a-InGaZnO4 obtained at a quenching rate of 3 K ps⁻¹, O atom (neighbours Zn at 1.99 Å (which has 4 O), In at 2.17 Å (6 O), In at 2.25 Å (6 O), In at 2.27 Å (6 O); 2.47 Å from the defect) at interstitial H (charge 0; as H on metal; nearest metals Zn at 1.8 Å, Zn at 1.9 Å, In at 2.5 Å, Ga at 2.8 Å and Zn at 3.4 Å) / r²SCAN (remark: a learned potential made the glass; the structure isn't a minimum in HSE06; this form is never the stable one in HSE06) / A_iso(¹⁷O) -24.7 MHz / smallest-magnitude principal value of the ¹⁷O hyperfine tensor -11.1 MHz / principal ¹⁷O hyperfine coupling constant of intermediate magnitude -11.4 MHz / principal ¹⁷O HFCC (largest in magnitude) -51.5 MHz
amorphous mixed oxide of indium, gallium and zinc in the atomic proportions 1:1:2, O atom (neighbours Zn at 1.94 Å (which has 3 O), Zn at 1.99 Å (3 O), In at 2.25 Å (6 O), In at 2.26 Å (5 O); 2.8 Å from the defect) at an O vacancy (charge +1; the missing O was bonded to 1 In, 1 Ga and 2 Zn; nearest metals Zn at 1.7 Å, Zn at 2.0 Å, In at 2.3 Å, Ga at 2.9 Å and Ga at 3.7 Å) / r²SCAN (remark: not checked against measurements; a learned potential made the glass; this form is never the stable one in HSE06) / A_iso(¹⁷O) -53.8 MHz / smallest-magnitude principal value of the ¹⁷O hyperfine tensor -43.0 MHz / principal ¹⁷O hyperfine coupling constant of intermediate magnitude -43.3 MHz / principal ¹⁷O HFCC (largest in magnitude) -75.1 MHz